Compound & Space group & Method & Remark & ΔH$_{mix}$ relative to MnCo$_3$Se$_4$ (P-43m) and MnZn$_3$Se$_4$ (P-43m) [meV atom⁻¹] & Poisson's ratio (Hill) & Polycrystalline longitudinal sound velocity [km/s] & Shear sound speed (polycrystalline) [km/s] & Debye temperature Θ$_D$ from the average sound velocity [K] \\
\hline
tetragonal MnZnCo$_2$Se$_4$ & P-42m, tetragonal & DFT (PBEsol) & doubtful & 55.19 & 0.295 & 3.449 & 1.860 & 228.9 \\